compound & space group & case & functional & remark & result \\
\hline
rutile-structured GeO$_2$ (110) surface without adsorbates & - & etch step Br2(g) → Br (on 1 Ge) + Br (on 1 O) (Br2 breaking its Br-Br bond), 1.07 nm² cell & HSE06-D3(BJ)//r2SCAN+rVV10 & may be too low, as electrons may enter the slab's coarsely sampled conduction band; sensitive to the slab's thickness & calculated gap between the highest occupied and lowest unoccupied levels of the thin slab at the TS, including surface states 1.64 eV \\
defect complex V_O + 2 F near the heterointerface of an amorphous Al$_2$O$_3$ film on amorphous InGaZnO$_4$ & - & 0.7 Å into the amorphous InGaZnO4 from interface 2 & HISS & one site in one model; a metastable level in HSE06; involves a charge at which the stack's own anions bond to each other; the same calculation in HSE06 missed its lab check & ε(+2/+1) − E$_{VBM}$, a-InGaZnO$_4$ 2.05 eV \\
single Hf adatom on clean tetragonal W$_2$N(001) (β-Mo$_2$N structure) & - & - & RPBE & the same calculation in r2SCAN+rVV10 missed its lab check on metal adatoms; the adatom is metastable, as it's lower once it enters or rearranges the surface; the surface is metastable, as it has a lower form & atomic adsorption energy with respect to the isolated atom (negative means binding) -5.283 eV \\
the first intermediate in the aqueous cleavage of the Si-Si bond of SiH(SiH3)2-SiH3 (a cluster model of silicon) by HF2⁻ & - & 1 further explicit water, etchant at 1 mol/L, associative path; at this point: adduct & B3LYP-D4/C-PCM & - & distance between the central Si and the leaving Si 2.342 Å; d(Si–F) of the new bond 1.937 Å; bond angle between the newly attached and departing groups 91 ° \\
the reaction TiI4* → TiI3* + I* on Si-terminated C54-TiSi2(111) precovered with 3.7 N(CH3)2 per nm² & - & 1.36 nm² cell & r2SCAN+rVV10//rev-vdW-DF2 & the same calculation in rev-vdW-DF2 missed its lab check on clean surfaces' barriers; the surface itself rearranges; the layer rearranges into a higher form than its reference, and a lower one may exist & energy barrier for the surface reaction from the adsorbed initial state 1.52 eV; transition-state energy referenced to the vapour-phase reactant 0.60 eV \\
cubic Y2O3 & Ia-3 & Ge on Y's site next to Si on Y's site, charge +1, spin 1/2, on the Y site with 6 O at a mean 2.28 Å and the Y site with 6 O at a mean 2.28 Å, about C1 symmetry, nucleus: O with 1 Ge at 1.89 Å and 3 Y at 2.37 to 2.47 Å, 1.89 Å from the atom with the most spin & PBEsol on HSE06 geometries & this charge is never the stable one & isotropic part of the ¹⁷O hyperfine tensor -59.3 MHz; ¹⁷O dipolar hyperfine coupling T (A∥ = a$_{iso}$ + 2T) -15.7 MHz; ¹⁷O quadrupole coupling constant -4.72 MHz; site spin magnetisation (Voronoi-cell integration) 0.107 electrons \\
W diffusion along the Σ3 (110) twist grain boundary in bcc Mo & - & - & r2SCAN & this method missed its lab check & W_Mo–V_Mo pair migration barrier along [1-12] 1.41 eV; W_Mo–V_Mo pair migration barrier along [1-1-1] 1.19 eV \\
aqueous-phase Si–H bond rupture in the hydrogen-rich nitride or polysilazane model SiH(NH$_2$)$_2$–H induced by HF$_2$⁻ & - & 3 further explicit waters, etchant at 1 mol/L, associative path & DLPNO-CCSD(T)/CBS//B3LYP-D4 plus ωB97M-V/SMD solvation & this method missed its lab check; the change with temperature is unreliable; probably overstates the barrier, as another protonated group would leave first & log10 of the per-bond transition state theory rate in s⁻¹ at 80 °C in 1 M etchant -1.8 \\